Computed values

PBEsol predicts that TiPtSiGe (P21) (2 + 2 superlattice) has an E_form of -0.6 eV/atom.

MS2 predicts that CdMgZn2Se4 (P3m1) (remark: doubtful: it includes the strain energy of another functional's geometry) has an E_form of -0.8 eV/atom.

LDA predicts that RuPtNi2Si2Ge2 (Pm) (1 + 1 superlattice) (remark: doubtful: it includes the strain energy of another functional's geometry) has an E_form of -0.5 eV/atom.

PBE predicts that YIrAl (Imma) has an E_form of -0.8 eV/atom.

PBEsol gives MoWO6 (P21/m) (superlattice with 2/2 periodicity) an E_form of -2.1 eV/atom.

revPBE gives WMoNi6 (P-6m2) (remark: doubtful: it includes the strain energy of another functional's geometry) an E_form of 0.0 eV/atom.

PBE+D3(BJ) predicts that Mo2TeSSe2 (R3m) (superlattice with 2/2 periodicity) has an E_form of -0.6 eV/atom.

PBEsol gives GaAlBiSb (P3m1) (superlattice with 2/2 periodicity) an E_form of 0.0 eV/atom.

PBEsol predicts that GaAlO3 (Cm) has an E_form of -2.5 eV/atom.

PW91 predicts that ZrTaGe2 (Pmmm) (remark: doubtful: it includes the strain energy of another functional's geometry) has an E_form of -0.3 eV/atom.

PBEsol gives RuFe2 (Fmmm) (remark: doubtful: it includes the strain energy of another functional's geometry) an E_form of 0.2 eV/atom.

r2SCAN gives LaGe2 (P6/mmm) (remark: doubtful: it includes the strain energy of another functional's geometry) an E_form of -0.7 eV/atom.